Calculated properties

compound  symmetry  system  theory  calculated electronic band gap [eV]
(010)-oriented Mg2ZnO3 surface  Cmmm  film 6.4 angstroms in thickness  GW (G₀W₀@PBE)  3.9